First-principles data

Ti5Co6Cu(0 0 1) (space group Immm), 18.1 Å film; vdW-DF-cx; WF 4.0 eV
Au3Cu(3 1 1) (space group Pm-3m), 7.2 Å film; mTASK; WF 4.5 eV
HfRh6Al5(0 1 0) (space group Cmmm), 12.6 Å film; SOGGA; WF 4.9 eV
Nb5Mo3(1 1 0) (space group P4/mmm), 6.8 Å film; r²SCAN+D3(BJ)-ATM; WF 4.6 eV
ScPtIn2(1 0 0) (space group I4/mmm), 11.2 Å film; LDA; WF 4.0 eV
SrZnIn2Sn(1 0 0) (space group I4mm), 9.5 Å film; optB88-vdW; WF 4.1 eV
HfNbSn(1 0 0) (space group I4/mmm), 4.0 Å film; rMS-RPBEl; WF 3.9 eV
Ta4Mo5 (space group I4/mmm), (110) surface, 13.6 Å film; r2SCAN; WF 4.7 eV
Fe4Ir, film, in (110) orientation,, about 9 Å thick ({310} on the underlying cubic axes), with Mn for the outermost Fe; PBEsol; WF 3.9 eV
Zr2TaRh(1 1 0) (space group P4/mmm), 9.3 Å film; PBEsol; WF 4.0 eV
BaIr2(0 0 1) (space group P4332), 6.7 Å film; PBEsol; WF 3.4 eV
Heusler ErAg2In(1 1 0), 4.9 Å film; PBEsol; WF 3.3 eV